glassy InGaZnO4, O atom (neighbours Ga at 1.86 Å (which has 4 O), Zn at 1.91 Å (4 O), Ga at 1.93 Å (5 O); 2.43 Å from the defect) at interstitial H (charge 0; as H on metal; nearest metals Zn at 1.8 Å, Zn at 2.4 Å, Ga at 2.4 Å, In at 2.5 Å and In at 2.9 Å) | LAK on r2SCAN geometries (remark: a learned potential made the glass; this form is never the stable one in HSE06) | ¹⁷O a_iso -28.6 MHz | principal ¹⁷O HFCC (smallest in magnitude) -13.3 MHz | ¹⁷O hyperfine tensor eigenvalue of second-largest magnitude -13.4 MHz | ¹⁷O hyperfine coupling Azz (largest-magnitude principal value) -59.0 MHz